DFT results

DFT (r2SCAN) predicts that the superlattice intrinsic stacking fault on (111) in Cu3Au (Pm-3m) (with a shift of 1/3[-1-12]) (remark: this method missed its lab check) has a planar fault energy of 57.5 mJ/m².
hybrid DFT (HSE06) predicts that oxygen-site nitrogen complexed with oxygen-site nitrogen (N_O–N_O) in sapphire (alumina) (charge +2, spin 1, about C1 symmetry, nucleus: N with 1 N at 1.28 Å and 3 Al at 1.94 to 2.25 Å, part of the defect and with the most spin) has a ¹⁴N Fermi contact hyperfine constant of 10.2 MHz, an axial part b of the ¹⁴N hyperfine interaction (A∥ = a_iso + 2b) of -11.3 MHz, a ¹⁴N nuclear quadrupole coupling constant of -1.57 MHz, a η of 0.84, a Voronoi spin population of the atom of 0.805 electrons and a spin-up minus spin-down s occupation in the atom's PAW sphere of 0.017 electrons.
rev-vdW-DF2 gives the band of the bend of OH bonded to Si (the highest in wavenumber of 4 such; one mode per cell) at the reacting site before the step O-H* + HfCl4 → O-HfCl3* + HCl on OH-terminated amorphous SiO2 (4.1 OH nm⁻²) (cell area 1.5 nm²) (remark: not checked against measurements; one small patch, and a learned potential made the glass) a surface-normal component of the infrared intensity per cell of 12 km/mol.
PBE0-D4//rev-vdW-DF2 gives the sublimation 1/2 Al2(C4H10NO)2(Me)4(s) → AlC6H16NO(g) (C4H10NO has SMILES CNCCC[O-]) (crystalline molecular solid, P21/c symmetry, primitive-cell Z = 2) (remark: the same calculation in rev-vdW-DF2 missed its lab check on differences between like compounds) an electronic energy change on sublimation (no vibrational terms) of 117.6 kJ/mol and an enthalpy of sublimation at 298 K of 111.0 kJ/mol.